compound, symmetry, method, remark, result
Sr2NiTeO6, P2_1/c, DFT-r2SCAN, -, maximum magnetic moment on an individual atom 1.65 μB; spontaneous magnetization 0.00 T; energy of the lowest non-ferromagnetic order relative to the ferromagnetic state -29 meV per magnetic atom
Sr2Mn2N3, C2/c, DFT-PBE, -, maximum magnetic moment on an individual atom 1.07 μB; spontaneous magnetization 0.00 T; energy of the lowest non-ferromagnetic order relative to the ferromagnetic state -58 meV per magnetic atom
Co21Ir2Pt6, C2/m, DFT-r2SCAN, the magnetic order is undecided, maximum magnetic moment on an individual atom 2.11 μB; spontaneous magnetization 1.48 T; magnitude of the spin polarisation P at the Fermi energy 69 %
MnVOF4, Cc, DFT-PBE, -, maximum magnetic moment on an individual atom 3.99 μB; spontaneous magnetization 0.00 T; energy of the lowest non-ferromagnetic order relative to the ferromagnetic state -7.9 meV per magnetic atom
K2HgFe2O5, P2/c, r2SCAN+U, -, maximum magnetic moment on an individual atom 3.67 μB; spontaneous magnetization 0.00 T; energy of the lowest non-ferromagnetic order relative to the ferromagnetic state -243 meV per magnetic atom
KCaO6(O2), Iba2, DFT-r2SCAN, the magnetic order is undecided, maximum magnetic moment on an individual atom 0.33 μB; spontaneous magnetization 0.07 T; energy of the lowest non-ferromagnetic order relative to the ferromagnetic state -1 meV per magnetic atom
Rb7V2Cl11, C2/m, r2SCAN+rVV10, -, maximum magnetic moment on an individual atom 2.30 μB; spontaneous magnetization 0.00 T; energy of the lowest non-ferromagnetic order relative to the ferromagnetic state -251 meV per magnetic atom
PdF2 (palladium difluoride), Pbca, DFT-HSE06, -, maximum magnetic moment on an individual atom 1.44 μB; spontaneous magnetization 0.00 T; energy of the lowest non-ferromagnetic order relative to the ferromagnetic state -82 meV per magnetic atom